Simulation summary

r2SCAN+rVV10 gives Cl7Fe2 (P-31m, No. 162) a volumetric mass density of 2.48 g/cc, an E_compound − E_competing phases of 158 meV/atom and a cohesive energy per atom of 3.01 eV atom⁻¹. r²SCAN gives Al4Co2Sc3 (P-6, No. 174) a volumetric mass density of 4.05 g/cc, an E_compound − E_competing phases of 34 meV/atom, a cohesive energy per atom of 4.48 eV atom⁻¹ and an electronic DOS g(EF) of 0.39 per eV per atom. r2SCAN+U+rVV10 predicts that CoCrI4 (Pc, No. 7) has a volumetric mass density of 5.32 g/cc and an E_compound − E_competing phases of 37 meV/atom. PBE predicts that F7HgY2 (C2/m, No. 12) has a volumetric mass density of 5.74 g/cc, an E_compound − E_competing phases of 50 meV/atom and a cohesive energy per atom of 5.15 eV atom⁻¹. r²SCAN gives Co6Ge6Li (P6/mmm, No. 191) a volumetric mass density of 8.06 g/cc, an E_compound − E_competing phases of 19 meV/atom, a cohesive energy per atom of 4.21 eV atom⁻¹ and an electronic DOS g(EF) of 0.49 per eV per atom. When it is measured, the density is 7.67 g/cm³. PBE gives AsHSr2 (R-3m, No. 166) a volumetric mass density of 3.73 g/cc, an E_compound − E_competing phases of 133 meV/atom and a cohesive energy per atom of 2.91 eV atom⁻¹. r²SCAN gives SrCdBiH (P3m1) a volumetric mass density of 6.74 g/cc, an E_compound − E_competing phases of 10 meV/atom and a cohesive energy per atom of 2.42 eV atom⁻¹. r²SCAN predicts that H8RuSr (I4mm, No. 107) (nonmagnetic calculation) has a volumetric mass density of 3.54 g/cc and a cohesive energy per atom of 2.97 eV atom⁻¹. r²SCAN predicts that B4CsIr4 (P4_2/n, No. 86) has a volumetric mass density of 12.82 g/cc, an E_compound − E_competing phases of 215 meV/atom, a cohesive energy per atom of 6.06 eV atom⁻¹ and an electronic DOS g(EF) of 0.31 per eV per atom. PBE gives B4MnRe (P-6m2, No. 187) a volumetric mass density of 9.27 g/cc, an E_compound − E_competing phases of 18 meV/atom, a cohesive energy per atom of 6.51 eV atom⁻¹ and an electronic DOS g(EF) of 0.29 per eV per atom. r²SCAN predicts that AgCuS (Pnma, No. 62) has a volumetric mass density of 7.21 g/cc, an E_compound − E_competing phases of 83 meV/atom, a cohesive energy per atom of 3.35 eV atom⁻¹ and an electronic DOS g(EF) of 0.02 per eV per atom. Experimentally, AgCuS (stromeyerite, Cmcm) has a density of 6.194 g/cm³ (X-ray density). r2SCAN+U predicts that Fe2CrO3F3 (R-3) has a volumetric mass density of 4.31 g/cc and an E_compound − E_competing phases of 58 meV/atom.